Calculated properties

crystal & functional & remark & ΔG$_{ads}$ (harmonic approximation, 200 °C, 10 Pa) [eV] & ΔG$_{ads}$ (harmonic approximation, 300 °C, 10 Pa) [eV] & ΔG$_{ads}$ (harmonic approximation, 400 °C, 10 Pa) [eV] \\
\hline
surface-bound Al(CH$_{3}$)$_{2}$Cl on aluminum-terminated NiAl(100) & optB88-vdW//rev-vdW-DF2 & the same calculation in rev-vdW-DF2 missed its lab check on binding energies & -0.65 & -0.37 & -0.10 \\